Calculated properties

With HSE06, we obtain for Ag_{Hf} in HZO [Pc] (polar orthorhombic phase, Hf and Zr in alternate (001) planes, charge -2, spin 1/2, about C1 symmetry, nucleus: O with 1 Hf at 2.01 Å, 1 Zr at 2.10 Å and 1 Ag at 2.16 Å, 2.16 Å from the atom with the most spin) a smallest-magnitude principal value of the ¹⁷O hyperfine tensor of -34.3 MHz, an intermediate-magnitude principal value of the ¹⁷O hyperfine tensor of -34.9 MHz, an oxygen-17 hyperfine interaction tensor eigenvalue farthest from zero of -97.0 MHz and a core-polarization contribution to the ¹⁷O isotropic hyperfine coupling constant of 17.2 MHz.
With HSE06, we obtain for the Cl_{O}–Ga_{Al} complex in alpha-alumina (charge 0, spin 1/2, about C1 symmetry, nucleus: O with 3 Al at 1.83 to 1.93 Å and 1 Ga at 1.98 Å, 1.98 Å from the atom with the most spin) (remark: this charge is never the stable one) a smallest-magnitude principal value of the ¹⁷O hyperfine tensor of -115 MHz, an intermediate-magnitude principal value of the ¹⁷O hyperfine tensor of -115 MHz, an oxygen-17 hyperfine interaction tensor eigenvalue farthest from zero of -164 MHz and a core-polarization contribution to the ¹⁷O isotropic hyperfine coupling constant of 11.7 MHz.
Calculations on the Ti_{Hf}–N_{i} complex in monoclinic hafnium oxide [P21/c] (charge +2, spin 1/2, about C1 symmetry, nucleus: O with 4 Hf at 2.08 to 2.26 Å, 2.46 Å from the atom with the most spin) with HSE06 yield a smallest-magnitude principal value of the ¹⁷O hyperfine tensor of -7.73 MHz, an intermediate-magnitude principal value of the ¹⁷O hyperfine tensor of -7.74 MHz, an oxygen-17 hyperfine interaction tensor eigenvalue farthest from zero of -16.4 MHz and a core-polarization contribution to the ¹⁷O isotropic hyperfine coupling constant of 1.93 MHz.